Mg4AuTl [I422]
functional: AM05+SOC
remark: doubtful: it includes the strain energy of another functional's geometry
energy of formation: -0.16 eV/atom

C3BrN [P21/m]
functional: PBEsol+D3
remark: without LO-TO splitting
top optical phonon: 2266 cm-1